Within r²SCAN, Rb2AuF (rubidium gold fluoride) (No. 166) is found to have a formation enthalpy of -1.5 eV/atom. MgPb3S4 (magnesium lead sulfide) (No. 156) was studied in r²SCAN, where its formation enthalpy equals -0.8 eV/atom. CaMgSe2 (calcium magnesium selenide) (No. 166) was studied in RPA@r2SCAN, where its formation enthalpy equals -1.9 eV/atom. Within RPA@PBEsol, Pd2CoAu intermetallic (No. 123) (remark: doubtful: it includes the strain energy of another functional's geometry) is found to have a formation enthalpy of -0.1 eV/atom.